Computed values

According to GFN1-xTB (tight binding), Ge4SiC (space group P3m1) (at 5 GPa) has a calculated E_gap of 0.00 eV.

At the DFT (r2SCAN) level, monoclinic intermetallic Mg2Al (space group P21/m) shows an atomic volume of 20.4 A^3/atom.

At the r2SCAN+rVV10 level, orthorhombic iron tetraboride ((001) in-plane biaxial strain of -3%) shows an average DOS within approximately ±0.2 eV of the Fermi level of 0.306 states/eV per atom.

According to PET-OMAD-S (machine-learned potential), monoclinic thallium lead bromide (Tl2PbBr4) (space group C2/m) (under uniaxial strain of -2.4% in the [100] direction) has an elastic strain energy of 0.310 meV atom⁻¹ and a uniaxial stress σ (positive in tension) of -0.115 GPa.

According to DFT (PBEsol), tetragonal rubidium silver bromide (RbAgBr3) (space group I4/m) (+3% strain along [100], no Poisson relaxation) has an average DOS within approximately ±0.2 eV of the Fermi level of 0.216 states/eV per atom, an elastic strain energy of 1.870 meV atom⁻¹ and a uniaxial stress σ (positive in tension) of 0.732 GPa.

At the hybrid DFT (HSE06) level, tetragonal thallium zinc fluoride (Tl2ZnF4) (space group I4/mmm) shows an E_form of -2.10 eV atom⁻¹.

According to DFT (r2SCAN), trigonal intermetallic MnCo3Ga2 (space group P-3m1) has a net magnetic moment μ of 0.82 μB/atom.

At the r2SCAN+D4 level, triclinic C5H3ClN2O2 (space group P1) (P = 8 GPa) shows a calculated lowest direct bandgap of 2.552 eV.

According to MS-B86bl, hexagonal NbP2 (niobium diphosphide) (space group P6/mmm) has an atomic volume of 14.6 A^3/atom.

At the hybrid DFT (HSE06) level, rhombohedral intermetallic Nb6Ti7 (space group R-3m) (in the unit cell of Nb6Mn7) shows a calculated E_gap of 0.00 eV.

At the rVV10 level, rhombohedral CB4Cl6O (space group R3m) (+1.5% shear, axes [11-20] and [0001]) (remark: doubtful: the result may have an error that comes from the set-up or the analysis) shows a hole effective mass mh* harmonically averaged over directions of 5.545 m_0.

At the DFT (LDA) level, full-Heusler MnCo2Ge ((001) in-plane biaxial strain of +1.6%) shows a net magnetic moment μ of 1.25 μB/atom. Experimentally, unstrained MnCo2Ge (Fm-3m) has a saturation moment per atom of 1.27 μB (magnetisation measurement).